DFT results

indium zinc oxide (amorphous, 1 In per 2 Zn), O atom (bonded to 4 Zn at 1.92 to 2.03 Å), pristine, quenched model 2
functional: r2SCAN with semicore states
remark: such values missed their lab check; a learned potential made the glass
quadrupole coupling C_Q of ¹⁷O: 1.38 MHz

amorphous Ga-Zn oxide (Ga:Zn = 2:1), O atom (bonded to 2 Ga and 2 Zn; 3.19 Å from the defect) at an O vacancy (charge +2; the missing O was bonded to 1 Ga and 2 Zn; nearest metals Ga at 1.9 Å, Zn at 2.9 Å, Ga at 2.9 Å, Zn at 3.0 Å and Zn at 3.1 Å)
functional: DFT-r2SCAN
remark: such values missed their lab check; a learned potential made the glass
quadrupole coupling C_Q of ¹⁷O: -2.65 MHz
field-gradient asymmetry η: 0.29